First-principles data

1. P_Ru substitutional defect in amorphous Ru80P20, mean over sites: RPBE on r²SCAN geometries (remark: not checked against measurements; a learned potential made the glass; some hops end in hardly any well; sites were chosen for an easy hop of the host's atom) hopping barrier to a neighbouring vacant Ru site 0.56 eV
2. Sb_Ru substitutional defect in amorphous Ru72B28, mean over sites: PBEsol on r²SCAN geometries (remark: not checked against measurements; a learned potential made the glass; only 1 site gave a value; sites were chosen for an easy hop of the host's atom) hopping barrier to a neighbouring vacant Ru site 0.61 eV